When an aluminum dopant on a silicon site adjacent to an arsenic dopant on a silicon site in alpha-quartz silica in P3_221 (charge 0, C1 symmetry, atom: the defect's Al, with 4 O as neighbours) is calculated with r²SCAN, the Einstein wavenumber ν̃_E in the stiffest direction with the remaining atoms held fixed is 592 1/cm, the second-highest vibrational wavenumber from the single-atom partial Hessian (all other atoms frozen) is 590 1/cm and the single-atom vibrational frequency in the softest direction with all other atoms frozen is 484 1/cm.

When an O atom (neighbours Ga at 1.84 Å (which has 4 O), Ga at 1.84 Å (4 O), Zn at 2.03 Å (4 O); 3.77 Å from the defect) at an O vacancy (charge 0; the missing O was bonded to 1 In and 2 Ga; nearest metals Ga at 1.9 Å, In at 2.2 Å, Ga at 3.0 Å, In at 3.0 Å and Zn at 3.5 Å) in glassy InGaZnO4 is calculated with r2SCAN with half a core hole (remark: such values missed their lab check; a learned potential made the glass; includes a lasting rearrangement of the glass), the O K-edge NEXAFS onset shift referenced to the same atom without the defect is -0.25 eV and the O K-edge XAS centroid shift vs. the same atom in the defect-free structure is 0.02 eV.